compound; space group; theory; formation energy [eV per atom]; measured
MoSiN2; P3m1; r2SCAN; -0.73; -
lithium uranate (Li2UO4); I4/mmm, #139; HSE06; -2.69; Li2UO4 (Pnma): formation enthalpy -2.9141 eV/atom (298.15 K, weighted average of two calorimetric cycles, solution calorimetry)